Task: estimate the DFT-r2SCAN result for Au2S in Pn-3m.
Answer: ΔE(VB1–VB2) 0.00 eV

Q: What does DFT-r2SCAN give for Ta2O5 in Cm?
A: The ΔE(VB1–VB2) is 0.02 eV.

Task: estimate the DFT-r2SCAN result for MoLaBO6 in P2_1.
Answer: ΔE(VB1–VB2) 0.00 eV

Q: What does DFT-r2SCAN give for Be2SrN2 in I4/mcm?
A: The ΔE(VB1–VB2) is 0.10 eV.

Q: What does DFT-r2SCAN give for TlCuTiSe3 in P21/m?
A: The ΔE(VB1–VB2) is 0.02 eV.

Task: estimate the r2SCAN+rVV10 result for C15H13N3O4 in P2_1.
Answer: ΔE(VB1–VB2) 0.02 eV

Task: estimate the DFT-r2SCAN result for PuMgCaO6 in P-31c.
Answer: ΔE(VB1–VB2) 0.06 eV

Q: What does DFT-r2SCAN give for Bi2SrK7B15O30 in R32?
A: The ΔE(VB1–VB2) is 0.03 eV.